- monoclinic hafnium dioxide, interstitial H atom complexed with Zr at the Hf position, spin-polarized, total moment 1 μB at charge state 0 and 0 μB at charge state -1, not the lowest-energy structure but a metastable one at charge state 0: r2SCAN (remark: one charge is never the lowest (negative U); such energies were too low in their lab check) vertical emission energy if radiative (electron capture at charge 0) 0.74 eV, vertical photoionization energy (electron release from charge -1) 4.14 eV